Simulation summary

transition-state theory on r2SCAN+rVV10 gives one H2O molecule in amorphous Nb2O5 (at one cell's bottleneck, centred 1.68 Å from the nearest atom of the undisturbed glass, closest contact H to O 1.69 Å) (remark: not checked against measurements; a learned potential made the glass; bonds of the glass change; for the intact gas, which may also react with the glass; what the saddle joins is unconfirmed; the barrier is only a lower bound for its path; one of the path's saddles is unconfirmed, so the barrier may be too low; a lower path may be missing; uncertain by an order of magnitude or more; a real film may be far more permeable) a cell-specific log10 permeability (mol/(m s Pa), dilute gas, T = 200 °C) of -23.7 and a cell-specific log10 permeability (mol/(m s Pa), dilute gas, T = 400 °C) of -21.4.

transition-state theory on r2SCAN+rVV10 predicts that one Ar atom in La2Si2O7 (amorphous) (at one cell's bottleneck, in a ring of 2 La, 2 Si and 4 O atoms, centred 1.89 Å from the nearest atom of the undisturbed glass, closest contact Ar to O 2.49 Å) (remark: not checked against measurements; a learned potential made the glass; bonds of the glass change; uncertain by an order of magnitude or more; a real film may be far more permeable) has a cell-specific log10 permeability (mol/(m s Pa), dilute gas, T = 25 °C) of -62.6, a cell-specific log10 permeability (mol/(m s Pa), dilute gas, T = 200 °C) of -44.8, a cell-specific log10 permeability (mol/(m s Pa), dilute gas, T = 400 °C) of -35.8 and a cell-specific log10 permeability (mol/(m s Pa), dilute gas, T = 900 °C) of -26.7.